According to DD-PBE0 on HSE06 geometries, interstitial N in β-Si3N4 (P63/m) (charge +2, spin 1/2, about Cs symmetry, nucleus: N with 3 Si at 1.68 to 1.76 Å, 3.35 Å from the atom with the most spin, mean of 2 alike) has an isotropic hyperfine parameter A_iso of ¹⁴N of 2.97 MHz, an axial part b of the ¹⁴N hyperfine interaction (A∥ = a_iso + 2b) of 1.40 MHz, a ¹⁴N quadrupole coupling constant e²qQ/h of -2.05 MHz and a spin-up minus spin-down electron count in the atom's Voronoi cell of 0.023 electrons.
At the RPBE on rescaled rev-vdW-DF2 geometries level, ferromagnetic Ni(111) with one Ni atom at a depth of 4.0 Å replaced by Ru (remark: the same calculation in rev-vdW-DF2 missed its lab check on pure metals) shows an E_f(Ru_Ni) vs. solid Ru and FM bulk Ni of 0.45 eV.
According to HSE06, HfO2:Er (18.8 cat%) in the monoclinic P21/c phase with compensating V_O on 4.69% of sites (fully relaxed, single Hf26Er6O61 SQS) (remark: not checked against measurements) has an orientationally averaged ε∞ of 4.10.
According to r²SCAN, an O atom (bonded to 2 In and 2 Zn; to 3 In and 2 Zn without the defect; 2.62 Å from the defect) at an O vacancy holding two H (charge +2; as one H on metal and a hydroxyl; the missing O was bonded to 3 In and 1 Zn; nearest metals In at 2.0 Å, In at 2.5 Å, In at 2.6 Å, Zn at 2.6 Å and In at 3.6 Å) in In-Ga-Zn oxide (amorphous, 5:1:3 metal atomic ratio) (remark: not checked against measurements; a learned potential made the glass; without the cell's charged background, about 0.2 eV higher per unit of positive charge; with the core hole its sign may differ) has a ΔEB(O 1s, initial state) with respect to the pristine-film O average of 0.36 eV and an initial-state O 1s core-level binding energy shift relative to the same atom in the defect-free structure of 0.53 eV.